ZnIr2C2 (space group I4/mmm) by PBE => formation energy per atom 0.65 eV/atom
GeMoCSn (space group R3m) by MACE-MPA-0 (machine-learned potential) (remark: doubtful: it includes the strain energy of another functional's geometry) => formation energy per atom 0.44 eV/atom
AlInCu2O5 (space group P63/mmc) by PBEsol => formation energy per atom -1.43 eV/atom
GaCdPtLi (space group F-43m) by PET-OMAD-S (machine-learned potential) => formation energy per atom -0.50 eV/atom